Task: estimate the HSE06 result for an interstitial H atom (H_i) in α-quartz SiO2 (charge 0, spin 1/2, about C2 symmetry, nucleus: O with 2 Si at 1.61 Å, 2.72 Å from the atom with the most spin, mean of 2 alike) (remark: this charge is never the stable one).
Answer: ¹⁷O isotropic hyperfine coupling constant -1.51 MHz, axial component of the ¹⁷O hyperfine tensor, (A∥ − A_iso)/2 -1.85 MHz, C_Q(¹⁷O) -5.48 MHz, η 0.21, spin density integrated over the atom's Voronoi cell 0.009 electrons and p contribution to the site's PAW-sphere spin magnetisation 0.007 electrons

Q: What does r2SCAN on HSE06 geometries give for the C-vacancy pair (C_O–V_O) in baddeleyite-type HfO2 (charge +1, spin 1/2, on the O site with 4 Hf at a mean 2.20 Å and the O site with 3 Hf at a mean 2.08 Å, about C1 symmetry, nucleus: O with 3 Hf at 2.01 to 2.17 Å, 3.03 Å from the atom with the most spin) (remark: this charge is never the stable one; in a test radical the isotropic part was over 25% off the all-electron value)?
A: The ¹⁷O isotropic hyperfine coupling constant is -5.63 MHz and the axial component of the ¹⁷O hyperfine tensor, (A∥ − A_iso)/2 is -4.04 MHz.

Q: What does PBEsol on HSE06 geometries give for the Al-vacancy pair (Al_Ti–V_O) in rutile (TiO2) (charge +2, spin 1/2, about C1 symmetry, nucleus: O with 2 Ti at 1.86 to 2.12 Å and 1 Al at 1.89 Å, 2.58 Å from the atom with the most spin)?
A: The ¹⁷O isotropic hyperfine coupling constant is -4.23 MHz, the axial component of the ¹⁷O hyperfine tensor, (A∥ − A_iso)/2 is -7.16 MHz and the spin density integrated over the atom's Voronoi cell is 0.044 electrons.

Task: estimate the r2SCAN on HSE06 geometries result for N on O's site next to a vacancy of In in InGaZnO4 (P2/m) (Ga and Zn ordered in rows, charge 0, spin 1, on the In site with 6 O at a mean 2.19 Å and the O site with 1 Ga and 3 In at a mean 2.15 Å, about C1 symmetry, nucleus: O with 1 Zn at 2.02 Å and 3 In at 2.13 to 2.17 Å, 2.97 Å from the atom with the most spin) (remark: in a test radical the isotropic part was over 25% off the all-electron value).
Answer: ¹⁷O isotropic hyperfine coupling constant -9.08 MHz and axial component of the ¹⁷O hyperfine tensor, (A∥ − A_iso)/2 -1.96 MHz

Task: estimate the r2SCAN on HSE06 geometries result for the N-N pair (N_O–N_O) in c-In2O3 (charge +3, spin 1/2, about C1 symmetry, nucleus: O with 4 In at 2.12 to 2.23 Å, 2.82 Å from the atom with the most spin) (remark: in a test radical the isotropic part was over 25% off the all-electron value).
Answer: ¹⁷O isotropic hyperfine coupling constant -2.06 MHz and axial component of the ¹⁷O hyperfine tensor, (A∥ − A_iso)/2 -4.17 MHz

Task: estimate the HSE06 result for Ti substituting for Zr (Ti_Zr) in m-ZrO2 (charge -2, spin 1, about C1 symmetry, nucleus: O with 3 Zr at 2.10 to 2.22 Å and 1 Ti at 2.25 Å, 2.25 Å from the atom with the most spin).
Answer: ¹⁷O isotropic hyperfine coupling constant 1.50 MHz, axial component of the ¹⁷O hyperfine tensor, (A∥ − A_iso)/2 -1.30 MHz, C_Q(¹⁷O) 0.36 MHz, η 0.29, spin density integrated over the atom's Voronoi cell 0.039 electrons and p contribution to the site's PAW-sphere spin magnetisation 0.002 electrons

Task: estimate the DD-PBE0 on HSE06 geometries result for Ti substituting for Hf (Ti_Hf) in ordered Hf0.5Zr0.5O2 (No. 7) (polar orthorhombic phase, Hf and Zr in alternate (001) planes, charge +2, spin 1, about C1 symmetry, nucleus: O with 1 Ti at 1.90 Å, 1 Zr at 2.25 Å and 1 Hf at 2.53 Å, 2.75 Å from the atom with the most spin) (remark: a lower, rearranged state exists).
Answer: ¹⁷O isotropic hyperfine coupling constant -23.0 MHz, axial component of the ¹⁷O hyperfine tensor, (A∥ − A_iso)/2 -37.1 MHz, C_Q(¹⁷O) -6.97 MHz and spin density integrated over the atom's Voronoi cell 0.472 electrons

Q: What does DD-PBE0 on HSE06 geometries give for Ag substituting for Zn (Ag_Zn) in ZnO (charge 0, spin 1/2, about C3v symmetry, nucleus: O with 3 Zn at 2.00 Å and 1 Ag at 2.08 Å, 2.08 Å from the atom with the most spin)?
A: The ¹⁷O isotropic hyperfine coupling constant is -55.6 MHz, the axial component of the ¹⁷O hyperfine tensor, (A∥ − A_iso)/2 is -51.2 MHz, the C_Q(¹⁷O) is -5.58 MHz and the spin density integrated over the atom's Voronoi cell is 0.312 electrons.

Task: estimate the DD-PBE0 on HSE06 geometries result for the N-vacancy pair (N_O–V_Al) in alpha-Al2O3 (charge -3, spin 1/2, about C1 symmetry, nucleus: O with 4 Al at 1.84 to 1.99 Å, 2.62 Å from the atom with the most spin).
Answer: ¹⁷O isotropic hyperfine coupling constant -16.6 MHz, axial component of the ¹⁷O hyperfine tensor, (A∥ − A_iso)/2 -6.38 MHz, C_Q(¹⁷O) 2.41 MHz and spin density integrated over the atom's Voronoi cell 0.036 electrons

Task: estimate the r2SCAN on HSE06 geometries result for a vacancy of Si in HfSiO4 (I41/amd) (charge +1, spin 3/2, about Cs symmetry, nucleus: O with 1 Si at 1.78 Å and 2 Hf at 2.20 to 2.29 Å, 4.59 Å from the atom with the most spin, mean of 2 alike) (remark: this charge is never the stable one; a lower, rearranged state exists; the state is in doubt; the ground state is unsure; in a test radical the isotropic part was over 25% off the all-electron value).
Answer: ¹⁷O isotropic hyperfine coupling constant -25.2 MHz and axial component of the ¹⁷O hyperfine tensor, (A∥ − A_iso)/2 -24.0 MHz

Task: estimate the r2SCAN on HSE06 geometries result for a native O interstitial (O_i) in cubic Y2O3 (charge -1, spin 1/2, about C1 symmetry, nucleus: O with 4 Y at 2.26 to 2.46 Å and 1 O at 2.29 Å, part of the defect and with the most spin) (remark: this charge is never the stable one; in a test radical the isotropic part was over 25% off the all-electron value).
Answer: ¹⁷O isotropic hyperfine coupling constant -80.6 MHz and axial component of the ¹⁷O hyperfine tensor, (A∥ − A_iso)/2 -96.1 MHz

Task: estimate the DD-PBE0 on HSE06 geometries result for the N-vacancy pair (N_O–V_Ga) in monoclinic Ga2O3 (charge -1, spin 1/2, on the Ga site with 4 O at a mean 1.84 Å and the O site with 3 Ga at a mean 1.87 Å, about C1 symmetry, nucleus: O with 3 Ga at 1.89 to 1.94 Å, 2.62 Å from the atom with the most spin) (remark: this charge is never the stable one).
Answer: ¹⁷O isotropic hyperfine coupling constant -11.7 MHz, axial component of the ¹⁷O hyperfine tensor, (A∥ − A_iso)/2 -4.11 MHz, C_Q(¹⁷O) 3.05 MHz and spin density integrated over the atom's Voronoi cell 0.023 electrons